Computed values

## Ba₃MgSi₂ (barium magnesium silicide) in Ibam
r2SCAN results
main component Vzz of the EFG tensor at Mg: 0.093 ×10²¹ V/m²
EFG asymmetry parameter η at the Mg site: 0.85
magnitude of e²qQ/h at the Mg site: 0.446 MHz
max. NQR freq. (Mg): 0.121 MHz
main component Vzz of the EFG tensor at Si: 2.38 ×10²¹ V/m²
EFG asymmetry parameter η at the Si site: 0.71

## As₂Te₂Se in R3̄m
r²SCAN+rVV10 results
main component Vzz of the EFG tensor at As: 0.86 ×10²¹ V/m²
EFG asymmetry parameter η at the As site: 0.00
magnitude of e²qQ/h at the As site: 6.49 MHz
max. NQR freq. (As): 3.25 MHz
main component Vzz of the EFG tensor at Te: -7.40 ×10²¹ V/m²
EFG asymmetry parameter η at the Te site: 0.00

## AcRu₂B₂ (actinium ruthenium boride) in Fddd
r2SCAN results
main component Vzz of the EFG tensor at B: -1.03 ×10²¹ V/m²
EFG asymmetry parameter η at the B site: 0.82
magnitude of e²qQ/h at the B site: 1.01 MHz
max. NQR freq. (B): 0.558 MHz

## AgPdTe₃ (silver palladium telluride) in P1̄
r²SCAN+rVV10 results
main component Vzz of the EFG tensor at Ag: 7.25 ×10²¹ V/m²
EFG asymmetry parameter η at the Ag site: 0.66
main component Vzz of the EFG tensor at Pd: 1.72 ×10²¹ V/m²
EFG asymmetry parameter η at the Pd site: 0.61
magnitude of e²qQ/h at the Pd site: 27.5 MHz
max. NQR freq. (Pd): 7.76 MHz

## RbPbYCl₆ (rubidium lead yttrium chloride) in P3̄1c
r²SCAN+rVV10 results
main component Vzz of the EFG tensor at Rb: 0.73 ×10²¹ V/m²
EFG asymmetry parameter η at the Rb site: 0.00
magnitude of e²qQ/h at the Rb site: 2.37 MHz
max. NQR freq. (Rb): 1.18 MHz
main component Vzz of the EFG tensor at Pb: 5.08 ×10²¹ V/m²
EFG asymmetry parameter η at the Pb site: 0.00

## intermetallic Ta₂Nb₄Mo in P1̄
r2SCAN results
main component Vzz of the EFG tensor at Ta: -3.44 ×10²¹ V/m²
EFG asymmetry parameter η at the Ta site: 0.79
magnitude of e²qQ/h at the Ta site: 263 MHz
max. NQR freq. (Ta): 52.7 MHz
main component Vzz of the EFG tensor at Mo: 1.68 ×10²¹ V/m²
EFG asymmetry parameter η at the Mo site: 0.92

## intermetallic SrPdSn₂ in Cmcm
r2SCAN results
main component Vzz of the EFG tensor at Sr: -3.40 ×10²¹ V/m²
EFG asymmetry parameter η at the Sr site: 0.84
magnitude of e²qQ/h at the Sr site: 25.1 MHz
max. NQR freq. (Sr): 3.93 MHz
main component Vzz of the EFG tensor at Pd: -3.08 ×10²¹ V/m²
EFG asymmetry parameter η at the Pd site: 0.42

## Ac₅Bi₂O₁₀Cl in C2/m
r2SCAN results
main component Vzz of the EFG tensor at Bi: -42.9 ×10²¹ V/m²
EFG asymmetry parameter η at the Bi site: 0.29
magnitude of e²qQ/h at the Bi site: 437 MHz
max. NQR freq. (Bi): 72.4 MHz
main component Vzz of the EFG tensor at Cl: 2.42 ×10²¹ V/m²
EFG asymmetry parameter η at the Cl site: 0.05

## SrLa₅F₁₇ (strontium lanthanum fluoride) in Cm
r2SCAN results
main component Vzz of the EFG tensor at Sr: 7.58 ×10²¹ V/m²
EFG asymmetry parameter η at the Sr site: 0.26
magnitude of e²qQ/h at the Sr site: 55.9 MHz
max. NQR freq. (Sr): 9.26 MHz

## CaRuPdSi₂ (calcium ruthenium palladium silicide) in I4̄m2
r2SCAN results
main component Vzz of the EFG tensor at Si: -2.06 ×10²¹ V/m²
EFG asymmetry parameter η at the Si site: 0.05

## VNi₁₄As (vanadium nickel arsenide) in P4/mmm
r2SCAN results
main component Vzz of the EFG tensor at V: -1.02 ×10²¹ V/m²
EFG asymmetry parameter η at the V site: 0.00
magnitude of e²qQ/h at the V site: 1.29 MHz
max. NQR freq. (V): 0.276 MHz
main component Vzz of the EFG tensor at As: -0.74 ×10²¹ V/m²
EFG asymmetry parameter η at the As site: 0.00

## Na3Sr3Bi2P in P-62m
r²SCAN+rVV10 results
main component Vzz of the EFG tensor at Na: 0.46 ×10²¹ V/m²
EFG asymmetry parameter η at the Na site: 0.55
magnitude of e²qQ/h at the Na site: 1.16 MHz
max. NQR freq. (Na): 0.611 MHz
main component Vzz of the EFG tensor at Sr: 2.75 ×10²¹ V/m²
EFG asymmetry parameter η at the Sr site: 0.24

## intermetallic MgGa in I4₁/a
r2SCAN results
main component Vzz of the EFG tensor at Mg: -0.62 ×10²¹ V/m²
EFG asymmetry parameter η at the Mg site: 0.49
magnitude of e²qQ/h at the Mg site: 3.00 MHz
max. NQR freq. (Mg): 0.862 MHz
main component Vzz of the EFG tensor at Ga: -3.69 ×10²¹ V/m²
EFG asymmetry parameter η at the Ga site: 0.95

## intermetallic MgNiSn₂ in Cmmm
r2SCAN results
main component Vzz of the EFG tensor at Mg: 2.83 ×10²¹ V/m²
EFG asymmetry parameter η at the Mg site: 0.27
magnitude of e²qQ/h at the Mg site: 13.6 MHz
max. NQR freq. (Mg): 4.02 MHz
main component Vzz of the EFG tensor at Ni: -2.26 ×10²¹ V/m²
EFG asymmetry parameter η at the Ni site: 0.24

## intermetallic YPtCuSn₂ in I4̄m2
r2SCAN results
main component Vzz of the EFG tensor at Sn: 7.46 ×10²¹ V/m²
EFG asymmetry parameter η at the Sn site: 0.62

## BaCuV₂O₇ (barium copper vanadium oxide) in Pnma
r²SCAN+U results
main component Vzz of the EFG tensor at Ba: -6.47 ×10²¹ V/m²
EFG asymmetry parameter η at the Ba site: 0.68
magnitude of e²qQ/h at the Ba site: 36.9 MHz
max. NQR freq. (Ba): 19.8 MHz
main component Vzz of the EFG tensor at Cu: -19.9 ×10²¹ V/m²
EFG asymmetry parameter η at the Cu site: 0.01

## Sc3Au4Zn2In2 in P-3m1
r2SCAN results
main component Vzz of the EFG tensor at Zn: 6.33 ×10²¹ V/m²
EFG asymmetry parameter η at the Zn site: 0.00
magnitude of e²qQ/h at the Zn site: 18.7 MHz
max. NQR freq. (Zn): 5.60 MHz
main component Vzz of the EFG tensor at In: 1.17 ×10²¹ V/m²
EFG asymmetry parameter η at the In site: 0.00

## Fe₂NbS₃ (iron niobium sulfide) in P2₁/m
r²SCAN+rVV10 results
main component Vzz of the EFG tensor at Nb: -6.89 ×10²¹ V/m²
EFG asymmetry parameter η at the Nb site: 0.45
magnitude of e²qQ/h at the Nb site: 53.3 MHz
max. NQR freq. (Nb): 8.74 MHz

## SrFeF5 in C2/c
r²SCAN+U results
main component Vzz of the EFG tensor at Sr: 3.08 ×10²¹ V/m²
EFG asymmetry parameter η at the Sr site: 0.73
magnitude of e²qQ/h at the Sr site: 22.7 MHz
max. NQR freq. (Sr): 3.62 MHz
main component Vzz of the EFG tensor at Fe: -6.95 ×10²¹ V/m²
EFG asymmetry parameter η at the Fe site: 0.98

## intermetallic Ti₅CuSn₃ in P6₃/mcm
r2SCAN results
main component Vzz of the EFG tensor at Cu: -1.13 ×10²¹ V/m²
EFG asymmetry parameter η at the Cu site: 0.00
magnitude of e²qQ/h at the Cu site: 6.02 MHz
max. NQR freq. (Cu): 3.01 MHz
main component Vzz of the EFG tensor at Sn: 8.51 ×10²¹ V/m²
EFG asymmetry parameter η at the Sn site: 0.85

## Cs₂KNaSe₂ (cesium potassium sodium selenide) in Ibam
r²SCAN+rVV10 results
main component Vzz of the EFG tensor at Se: 3.51 ×10²¹ V/m²
EFG asymmetry parameter η at the Se site: 0.70

## NaSr₃Y(PO₄)₃F in P3̄
r2SCAN results
main component Vzz of the EFG tensor at Na: -1.20 ×10²¹ V/m²
EFG asymmetry parameter η at the Na site: 0.00
magnitude of e²qQ/h at the Na site: 3.01 MHz
max. NQR freq. (Na): 1.51 MHz
main component Vzz of the EFG tensor at Sr: 5.04 ×10²¹ V/m²
EFG asymmetry parameter η at the Sr site: 0.41

## Li3SrTcN3 in R-3
r2SCAN results
main component Vzz of the EFG tensor at Li: 0.127 ×10²¹ V/m²
EFG asymmetry parameter η at the Li site: 0.99
magnitude of e²qQ/h at the Li site: 0.123 MHz
max. NQR freq. (Li): 0.071 MHz
main component Vzz of the EFG tensor at Sr: -6.47 ×10²¹ V/m²
EFG asymmetry parameter η at the Sr site: 0.00

## intermetallic Ca₂Ga₂Al in C2/m
r2SCAN results
main component Vzz of the EFG tensor at Al: 0.98 ×10²¹ V/m²
EFG asymmetry parameter η at the Al site: 0.80
magnitude of e²qQ/h at the Al site: 3.47 MHz
max. NQR freq. (Al): 0.948 MHz

## Cu₂GaAlTe₄ (copper gallium aluminum telluride) in I4̄2m
r²SCAN+rVV10 results
main component Vzz of the EFG tensor at Cu: -0.93 ×10²¹ V/m²
EFG asymmetry parameter η at the Cu site: 0.00
magnitude of e²qQ/h at the Cu site: 4.92 MHz
max. NQR freq. (Cu): 2.46 MHz
main component Vzz of the EFG tensor at Ga: 0.33 ×10²¹ V/m²
EFG asymmetry parameter η at the Ga site: 0.00

## Ca₃PdGe₃ (calcium palladium germanide) in Cmcm
r2SCAN results
main component Vzz of the EFG tensor at Pd: 4.84 ×10²¹ V/m²
EFG asymmetry parameter η at the Pd site: 0.45
magnitude of e²qQ/h at the Pd site: 77.3 MHz
max. NQR freq. (Pd): 22.4 MHz

## Li₂AgNbS₄ (lithium silver niobium sulfide) in Pmn2₁
r2SCAN results
main component Vzz of the EFG tensor at Nb: -0.62 ×10²¹ V/m²
EFG asymmetry parameter η at the Nb site: 0.47
magnitude of e²qQ/h at the Nb site: 4.77 MHz
max. NQR freq. (Nb): 0.781 MHz

## GaSnAsO₆ in P3̄1c
r2SCAN results
main component Vzz of the EFG tensor at As: 0.90 ×10²¹ V/m²
EFG asymmetry parameter η at the As site: 0.00
magnitude of e²qQ/h at the As site: 6.73 MHz
max. NQR freq. (As): 3.37 MHz
main component Vzz of the EFG tensor at O: -12.5 ×10²¹ V/m²
EFG asymmetry parameter η at the O site: 0.79

## intermetallic Ni₆IrZn₂ in C2/m
r2SCAN results
main component Vzz of the EFG tensor at Zn: 3.72 ×10²¹ V/m²
EFG asymmetry parameter η at the Zn site: 0.83
magnitude of e²qQ/h at the Zn site: 11.0 MHz
max. NQR freq. (Zn): 2.98 MHz

## AgGeO(AsO4) in C2/c
r2SCAN results
main component Vzz of the EFG tensor at Ag: 8.36 ×10²¹ V/m²
EFG asymmetry parameter η at the Ag site: 0.31
main component Vzz of the EFG tensor at Ge: -14.7 ×10²¹ V/m²
EFG asymmetry parameter η at the Ge site: 0.54
magnitude of e²qQ/h at the Ge site: 69.9 MHz
max. NQR freq. (Ge): 11.4 MHz

## intermetallic Ti₆Ni₅Zn in C2/m
r2SCAN results
main component Vzz of the EFG tensor at Zn: -3.38 ×10²¹ V/m²
EFG asymmetry parameter η at the Zn site: 0.37
magnitude of e²qQ/h at the Zn site: 9.96 MHz
max. NQR freq. (Zn): 2.91 MHz

## SrMg2Ga in Cmcm
r2SCAN results
main component Vzz of the EFG tensor at Sr: 5.30 ×10²¹ V/m²
EFG asymmetry parameter η at the Sr site: 0.70
magnitude of e²qQ/h at the Sr site: 39.1 MHz
max. NQR freq. (Sr): 6.25 MHz
main component Vzz of the EFG tensor at Mg: 0.61 ×10²¹ V/m²
EFG asymmetry parameter η at the Mg site: 0.21